First-principles data

We ran DFT-PBEsol on O on the N site in wurtzite aluminium nitride (1-in-18 replacement) (remark: doubtful) and found that its net magnetic moment of the simulation cell (spin only) is 0.481 μ_B and its maximum site-projected spin moment is 0.027 μ_B.
We ran AM05 on a lanthanum hexaboride(110) slab (Pm$\bar{3}$m, cubic) (8.8 Å thin film) (remark: doubtful: it includes the strain energy of another functional's geometry) and found that its surface energy is 3.15 J m⁻².